Computed values

Calculations on gaseous TaI3⁺ (doublet, cation of: tantalum triiodide) with ωB97X-D3(BJ) yield a q$_{Hirshfeld}$(Ta) of 0.49 e, a charge on each iodine atom by Hirshfeld partitioning of 0.17 e, a Hirshfeld spin population on the Ta atom of 1.02 and a Hirshfeld ρ$_{s}$ per I atom of -0.01.
With DFT-HSE06, we obtain for tetragonal (P42/nmc) ZrO$_{2}$:Gd,F with Gd at a cation-site fraction of 12.5% and F at an anion-site fraction of 6.25% (unstressed, disorder represented by a single Zr$_{28}$Gd$_{4}$O$_{60}$F$_{4}$ quasirandom cell) (remark: not checked against measurements; the tetragonal cell is distorted, and is tetragonal only on average) a direction-averaged optical permittivity of 4.51.